Computed values

r2SCAN+rVV10 gives the etch step (*Si)2(*SiCl)SiCl + NH3(g) → (*Si)2(*SiCl)Si(NH2) + HCl(g) (NH3 replacing Cl) on Si(100)-(2×1), with one Cl on each dimer atom (1.18 nm² cell) a dipole moment change Δμz per cell (z pointing out of the surface, after minus before the step, any volatile product removed) of 0.19 e Å. r2SCAN+rVV10 gives the etch step (*N)2(*NH)SiF + H2O(g) → (*N)(*NH)SiF(OH) + *NH (H2O breaking the Si-N back bond (to *N)) on (0001) surface of β-Si3N4 terminated by OH (6.0 nm⁻²) and NH (6.0 nm⁻²) (simulation box with 1.50 nm² in-plane area) (remark: the surface is metastable, as it has a lower form) a change in the slab's outward dipole per simulation cell from the unreacted surface to the products before desorption of 0.08 e Å. r2SCAN+rVV10 predicts that the etch step (*Ge)SiH3 → *GeH + SiH2(g) (SiH2 leaving; once the site has reacted with 2 H2) on (100)-oriented Si0.5Ge0.5 with a 2×1 surface whose dimer atoms each carry one H (Si–H = 1.48/1.48/1.49 Å and Si–Ge = 2.39 Å at the reacting Si before scission of its 1.48 and 2.39 Å bonds, 1.22 nm² supercell) (remark: may include the relief of strain in an etched pit; one random arrangement of the alloy) has a dipole moment change Δμz per cell (z pointing out of the surface, after minus before the step, any volatile product removed) of 0.02 e Å. r2SCAN+rVV10 gives the etch step (*O)2SiCl2 + HCl(g) → (*O)SiCl3 + *OH (HCl breaking the Si-O back bond; once the site has reacted with 1 HCl) on amorphous SiO2 slab terminated with OH at an areal density of 4.1 nm⁻² (attack on the 1.61 Å bond of the Si with pre-reaction bonds to O (1.60, 1.61 Å) and Cl (2.03, 2.04 Å), in a cell of 1.45 nm²) (remark: one patch of a glass that a learned potential made; one site of one small amorphous model; the surface is metastable, as it has a lower form) a change in the slab's outward dipole per simulation cell from the unreacted surface to the products before desorption of 0.05 e Å.